Calculations on β-Al0.25In0.25Ga1.5O3/β-Al1.5In0.5O3 on β-Al0.5Ga1.5O3(010) with a dielectric-dependent hybrid with spin–orbit coupling yield a conduction band lineup (β-Al1.5In0.5O3 measured from β-Al0.25In0.25Ga1.5O3) of 0.799 eV, a calculated energy gap of β-Al0.25In0.25Ga1.5O3 of 5.06 eV and a calculated energy gap of β-Al1.5In0.5O3 of 6.15 eV.
Calculations on the In0.25Ga0.75As0.3125P0.6875/In0.25Al0.75P interface, coherently strained to (001)-oriented In0.25Al0.75P with HSE06 with spin–orbit coupling yield a conduction band lineup (In0.25Al0.75P measured from In0.25Ga0.75As0.3125P0.6875) of -0.262 eV, a valence band lineup (In0.25Ga0.75As0.3125P0.6875 measured from In0.25Al0.75P) of 0.637 eV, a calculated energy gap of In0.25Ga0.75As0.3125P0.6875 of 1.82 eV and a calculated energy gap of In0.25Al0.75P of 2.20 eV.
With HSE06 with spin–orbit coupling, we obtain for the GaAs0.3125Sb0.6875/In0.5Al0.5As interface, coherently strained to (001)-oriented In0.25Ga0.75As a conduction band lineup (In0.5Al0.5As measured from GaAs0.3125Sb0.6875) of -0.174 eV, a valence band lineup (GaAs0.3125Sb0.6875 measured from In0.5Al0.5As) of 0.940 eV, a calculated energy gap of GaAs0.3125Sb0.6875 of 0.727 eV and a calculated energy gap of In0.5Al0.5As of 1.49 eV.
With HSE06 with spin–orbit coupling, we obtain for In0.8125Ga0.1875As0.6875P0.3125/In0.875Ga0.125As0.625P0.375 on InP(001) a conduction band lineup (In0.875Ga0.125As0.625P0.375 measured from In0.8125Ga0.1875As0.6875P0.3125) of -0.0188 eV, a valence band lineup (In0.8125Ga0.1875As0.6875P0.3125 measured from In0.875Ga0.125As0.625P0.375) of 0.0192 eV, a calculated energy gap of In0.8125Ga0.1875As0.6875P0.3125 of 0.728 eV and a calculated energy gap of In0.875Ga0.125As0.625P0.375 of 0.729 eV.
With HSE06 with spin–orbit coupling, we obtain for the In0.375Ga0.625As0.125Sb0.875/AlSb interface, coherently strained to (001)-oriented GaSb a conduction band lineup (AlSb measured from In0.375Ga0.625As0.125Sb0.875) of 0.689 eV, a valence band lineup (In0.375Ga0.625As0.125Sb0.875 measured from AlSb) of 0.467 eV, a calculated energy gap of In0.375Ga0.625As0.125Sb0.875 of 0.300 eV and a calculated energy gap of AlSb of 1.46 eV.
With HSE06 with spin–orbit coupling, we obtain for the In0.125Ga0.875As0.1875Sb0.8125/In0.5625Al0.4375As0.5625Sb0.4375 interface, coherently strained to (001)-oriented GaSb a conduction band lineup (In0.5625Al0.4375As0.5625Sb0.4375 measured from In0.125Ga0.875As0.1875Sb0.8125) of 0.112 eV, a valence band lineup (In0.125Ga0.875As0.1875Sb0.8125 measured from In0.5625Al0.4375As0.5625Sb0.4375) of 0.430 eV, a calculated energy gap of In0.125Ga0.875As0.1875Sb0.8125 of 0.355 eV and a calculated energy gap of In0.5625Al0.4375As0.5625Sb0.4375 of 0.896 eV.
With HSE06 with spin–orbit coupling, we obtain for InAs0.3125P0.6875/In0.375Al0.625As on InP(001) a conduction band lineup (In0.375Al0.625As measured from InAs0.3125P0.6875) of 0.553 eV, a valence band lineup (InAs0.3125P0.6875 measured from In0.375Al0.625As) of 0.0379 eV, a calculated energy gap of InAs0.3125P0.6875 of 1.02 eV and a calculated energy gap of In0.375Al0.625As of 1.61 eV.
Calculations on the In0.75Ga0.25As/Al0.125Ga0.875As0.1875Sb0.8125 interface, coherently strained to (001)-oriented AlAs0.25Sb0.75 with HSE06 with spin–orbit coupling yield a conduction band lineup (Al0.125Ga0.875As0.1875Sb0.8125 measured from In0.75Ga0.25As) of 0.777 eV, a valence band lineup (In0.75Ga0.25As measured from Al0.125Ga0.875As0.1875Sb0.8125) of -0.423 eV, a calculated energy gap of In0.75Ga0.25As of 0.319 eV and a calculated energy gap of Al0.125Ga0.875As0.1875Sb0.8125 of 0.674 eV.
Calculations on the GaAs0.0625Sb0.9375/In0.0625Al0.9375As interface, coherently strained to (001)-oriented InP with HSE06 with spin–orbit coupling yield a conduction band lineup (In0.0625Al0.9375As measured from GaAs0.0625Sb0.9375) of -0.227 eV, a valence band lineup (GaAs0.0625Sb0.9375 measured from In0.0625Al0.9375As) of 1.20 eV, a calculated energy gap of GaAs0.0625Sb0.9375 of 0.688 eV and a calculated energy gap of In0.0625Al0.9375As of 1.66 eV.
Calculations on the InP/Al0.75Ga0.25As0.5Sb0.5 interface, coherently strained to (001)-oriented InP with HSE06 with spin–orbit coupling yield a conduction band lineup (Al0.75Ga0.25As0.5Sb0.5 measured from InP) of 0.704 eV, a valence band lineup (InP measured from Al0.75Ga0.25As0.5Sb0.5) of -0.531 eV, a calculated energy gap of InP of 1.38 eV and a calculated energy gap of Al0.75Ga0.25As0.5Sb0.5 of 1.56 eV.
Calculations on the β-Al0.75In0.25GaO3/β-Al1.5In0.25Ga0.25O3 interface, coherently strained to (010)-oriented β-Al0.75In0.25GaO3 with a dielectric-dependent hybrid with spin–orbit coupling yield a conduction band lineup (β-Al1.5In0.25Ga0.25O3 measured from β-Al0.75In0.25GaO3) of 0.461 eV, a calculated energy gap of β-Al0.75In0.25GaO3 of 5.55 eV and a calculated energy gap of β-Al1.5In0.25Ga0.25O3 of 6.19 eV.
Calculations on In0.125Al0.75Ga0.125N/AlN on AlN(10−10) with HSE06 with spin–orbit coupling yield a conduction band lineup (AlN measured from In0.125Al0.75Ga0.125N) of 0.926 eV, a calculated energy gap of In0.125Al0.75Ga0.125N of 4.23 eV and a calculated energy gap of AlN of 5.64 eV.
With HSE06 with spin–orbit coupling, we obtain for MgTe/MgSe0.25Te0.75 on CdTe(001) a conduction band lineup (MgSe0.25Te0.75 measured from MgTe) of -0.263 eV, a valence band lineup (MgTe measured from MgSe0.25Te0.75) of 0.0175 eV, a calculated energy gap of MgTe of 2.93 eV and a calculated energy gap of MgSe0.25Te0.75 of 2.69 eV.
Calculations on the Si/Si0.09375Ge0.90625 interface, coherently strained to (110)-oriented Si0.25Ge0.75 with HSE06 with spin–orbit coupling yield a conduction band lineup (Si0.09375Ge0.90625 measured from Si) of 0.460 eV, a valence band lineup (Si measured from Si0.09375Ge0.90625) of -0.598 eV, a calculated energy gap of Si of 0.909 eV and a calculated energy gap of Si0.09375Ge0.90625 of 0.771 eV.
With a dielectric-dependent hybrid with spin–orbit coupling, we obtain for KNbO3/AgNbO3 on KTa0.5Nb0.5O3(001) (remark: this method failed a lab check: barrier for electrons) a conduction band lineup (AgNbO3 measured from KNbO3) of 0.0188 eV.
Calculations on the In0.75Ga0.25As0.8125Sb0.1875/In0.125Al0.875Sb interface, coherently strained to (001)-oriented InAs with HSE06 with spin–orbit coupling yield a conduction band lineup (In0.125Al0.875Sb measured from In0.75Ga0.25As0.8125Sb0.1875) of 1.26 eV, a valence band lineup (In0.75Ga0.25As0.8125Sb0.1875 measured from In0.125Al0.875Sb) of -0.113 eV, a calculated energy gap of In0.75Ga0.25As0.8125Sb0.1875 of 0.164 eV and a calculated energy gap of In0.125Al0.875Sb of 1.32 eV.
With HSE06 with spin–orbit coupling, we obtain for the Al0.8125Ga0.1875As0.3125P0.6875/Zn0.875Mg0.125Se interface, coherently strained to (110)-oriented GaAs0.6875P0.3125 (remark: this method failed a lab check: barrier for electrons) a conduction band lineup (Zn0.875Mg0.125Se measured from Al0.8125Ga0.1875As0.3125P0.6875) of -0.00725 eV.
Calculations on the ZnO/Mg0.125Zn0.875O interface, coherently strained to (10−10)-oriented ZnO with HSE06 with spin–orbit coupling yield a conduction band lineup (Mg0.125Zn0.875O measured from ZnO) of 0.159 eV, a calculated energy gap of ZnO of 2.47 eV and a calculated energy gap of Mg0.125Zn0.875O of 2.73 eV.
Calculations on the In0.4375Ga0.5625As0.1875P0.8125/AlP interface, coherently strained to (001)-oriented GaAs with HSE06 with spin–orbit coupling yield a conduction band lineup (AlP measured from In0.4375Ga0.5625As0.1875P0.8125) of -0.390 eV, a valence band lineup (In0.4375Ga0.5625As0.1875P0.8125 measured from AlP) of 0.536 eV, a calculated energy gap of In0.4375Ga0.5625As0.1875P0.8125 of 1.74 eV and a calculated energy gap of AlP of 1.89 eV.
Calculations on the β-Al0.25In0.25Ga1.5O3/β-AlGaO3 interface, coherently strained to (001)-oriented β-Al0.5Ga1.5O3 with a dielectric-dependent hybrid with spin–orbit coupling yield a conduction band lineup (β-AlGaO3 measured from β-Al0.25In0.25Ga1.5O3) of 0.957 eV, a calculated energy gap of β-Al0.25In0.25Ga1.5O3 of 5.11 eV and a calculated energy gap of β-AlGaO3 of 6.19 eV.
With HSE06 with spin–orbit coupling, we obtain for the In0.75Al0.1875Ga0.0625As/In0.1875Ga0.8125Sb interface, coherently strained to (110)-oriented In0.75Al0.25As a conduction band lineup (In0.1875Ga0.8125Sb measured from In0.75Al0.1875Ga0.0625As) of 0.584 eV, a valence band lineup (In0.75Al0.1875Ga0.0625As measured from In0.1875Ga0.8125Sb) of -0.935 eV, a calculated energy gap of In0.75Al0.1875Ga0.0625As of 0.733 eV and a calculated energy gap of In0.1875Ga0.8125Sb of 0.382 eV.
Calculations on the β-Al0.25Ga1.75O3/β-Al0.5In0.25Ga1.25O3 interface, coherently strained to (010)-oriented β-Ga2O3 with a dielectric-dependent hybrid with spin–orbit coupling yield a conduction band lineup (β-Al0.5In0.25Ga1.25O3 measured from β-Al0.25Ga1.75O3) of 0.000949 eV, a calculated energy gap of β-Al0.25Ga1.75O3 of 5.24 eV and a calculated energy gap of β-Al0.5In0.25Ga1.25O3 of 5.17 eV.
With HSE06 with spin–orbit coupling, we obtain for the InAs/Al0.25Ga0.75As0.0625Sb0.9375 interface, coherently strained to (001)-oriented InP a conduction band lineup (Al0.25Ga0.75As0.0625Sb0.9375 measured from InAs) of 1.09 eV, a valence band lineup (InAs measured from Al0.25Ga0.75As0.0625Sb0.9375) of -0.555 eV, a calculated energy gap of InAs of 0.319 eV and a calculated energy gap of Al0.25Ga0.75As0.0625Sb0.9375 of 0.857 eV.
Calculations on the CdTe/CdSe0.5625Te0.4375 interface, coherently strained to (001)-oriented CdTe with HSE06 with spin–orbit coupling yield a conduction band lineup (CdSe0.5625Te0.4375 measured from CdTe) of -0.411 eV, a valence band lineup (CdTe measured from CdSe0.5625Te0.4375) of 0.177 eV, a calculated energy gap of CdTe of 1.27 eV and a calculated energy gap of CdSe0.5625Te0.4375 of 1.03 eV.